Pd4NiPt4 in I4/mmm by HSE (remark: doubtful) => ΔH_mix relative to Pd4Ni5 (I4/mmm) and Pd4Pt5 (I4/mmm) -90.50 meV per atom